1. Cd2 N2 Sr1 (space group P3̄m1): HSEsol volume per atom 16 Å3/atom
2. TeS (space group P1): SCAN+rVV10 volume per atom 28 Å3/atom
3. La1 Mo2 N6 Y1 (space group Pm), -1.2% [001] uniaxial strain: r²SCAN static dielectric constant κ 25
4. Hf2 S2 Se4 W1 (space group C2): r2SCAN+rVV10 formation enthalpy -1.2 eV/atom
5. Cu2 Y3 (space group Cmmm): LDA (VWN) DOS within ~0.2 eV of EF 1.042 states/eV per atom
6. Cs1 Ga2 Rb1 S4 (space group C2): DD-r2SCANH+SOC calculated bandgap 5.4 eV
7. open-framework silicon (Si24), under biaxial strain of -0.5% in the (010) plane: GGA-PBEsol E_strain 0.607 meV/atom, mean in-plane stress σ∥ (positive = tensile) -0.862 GPa
8. B2 N1 P1 (space group Pmn2₁), -2.25% [010] uniaxial strain: r²SCAN volume per atom 9 Å3/atom
9. Li2 Na2 S1 Se1 (space group P4mm): r2SCAN+rVV10 electron band mass 0.31 m0
10. Ag1 Cu1 F8 Sr2 (space group Fmmm): r2SCAN+D3(BJ) magnetization M 0.2 μB/atom
11. Mg1 S2 Se2 Zn3 (space group Fmm2): B3PW91 calculated lowest direct bandgap 3.271 eV
12. Cl6 Na2 Pb1 Sr1 (space group R3), +2.25% [112̄0]/[11̄00] shear strain: r²SCAN (remark: without LO-TO splitting) highest Γ-point phonon frequency 220 cm⁻¹